| Crystal | Symmetry | Case | Functional | Remark | Defect formation energy with E_F halfway between the VBM and CBM [eV] | Stable charge state q at midgap E_F [e] | Formation energy in the +2 charge state with the Fermi level at the valence band maximum [eV] | Formation energy in the +1 charge state with the Fermi level at the valence band maximum [eV] | Formation energy in the 0 charge state with the Fermi level at the valence band maximum [eV] | Formation energy in the -1 charge state with the Fermi level at the valence band maximum [eV] |
|---|---|---|---|---|---|---|---|---|---|---|
| InAl3As4 | P-43m | P on Al's site, an ordered alloy, with the pure elements as reservoirs | HSE06 hybrid DFT | not checked against measurements | 3.22 | 1 | 1.32 | 2.14 | 3.30 | 4.99 |